Simulation summary

| Compound | Symmetry | Theory | Phonon resistivity ρ$_{ph}$ perpendicular to c at T = 300 K [μΩ-cm] | c-axis ρ$_{e}$-ph at 300 K [μΩ-cm] | Electron-phonon mass enhancement parameter λ | Mean free path of electrons at 300 K [nm] |
|---|---|---|---|---|---|---|
| strontium diazenide | I4/mmm | GGA-PBEsol | 17.15 | 8.545 | 0.313 | 9.394 |